Simulation summary

r2SCAN meta-GGA predicts that the neutral point defect Vac_Ca in tetragonal Ba₂CaAg₂ (space group P4/mbm) (in the calcium-rich limit) has a formation energy before geometry optimization of 0.93 eV.
HSE06 hybrid DFT gives a (101̄) slab of monoclinic ZrSe₃ (zirconium triselenide) (space group P2₁/m) (terminated by a half-occupied layer of Se, with Zr, a half-occupied layer of Se and Se beneath, from the bulk band edges) an ionization energy of 5.46 eV.
r²SCAN+rVV10 with HSE06 band edges predicts that the point defect C_O in monoclinic V₂O₃(SeO₃)₂ (space group P2₁/c) (atomic position 4e: 0.06, 0.54, 0.84) (remark: further charges may be stable) has a no. of unpaired e⁻ (charge +4) of 0.00, a no. of unpaired e⁻ (charge +2) of 0.00, a no. of unpaired e⁻ (charge +1) of 1 and a no. of unpaired e⁻ (charge 0) of 0.00.
r2SCAN meta-GGA gives a (001)-oriented orthorhombic Y₃GaO surface (space group Cmcm) (terminated by a half-occupied layer of O, with Y beneath) an E_vac − EF of 2.65 eV.
HSE06 hybrid DFT predicts that a (112̄)-oriented monoclinic C₃H₆N₇NaO₂ surface (space group C2/c) (terminated by H (out of CH₂NO₂), with N (out of HN₂), N, C (out of CN₂), CN, 2 N (out of CN₂), HN (out of HN₂), CNO (out of CH₂NO₂), Na₂H₅ (out of Na₂H₆), CH₂NO₂, HN₂, N, CN₂, CN, CN, CN₂, N, HN₂, CH₂NO₂ and Na₂H₆ beneath, from the bulk band edges) has an E_vac − E_CBM of 2.11 eV.
HSE06 hybrid DFT gives a (100)-oriented monoclinic RhSiTe surface (space group P2₁/c) (Te-terminated, with Rh beneath, from the bulk band edges) an ionization energy of 5.40 eV.
DD-RSH-CAM predicts that the point defect Li_Mg in trigonal Mg₂TeSe (space group P3m1) (1a position with (x, y, z) = (0, 0, 0)) (remark: further charges may be stable) has a (+/0) level relative to the valence band maximum of 0.11 eV, a (+/0) level's depth below the conduction band minimum of 3.27 eV, a (0/−) level relative to the valence band maximum of 0.52 eV and a (0/−) level's depth below the conduction band minimum of 2.86 eV.
r2SCAN meta-GGA gives a (101̄0)-oriented AlB2-type tantalum diboride surface (space group P6/mmm) (terminated by a half-occupied layer of Ta, with B beneath) a vertical relaxation of surface tantalum (negative towards the centre of the slab) of -0.22 Å.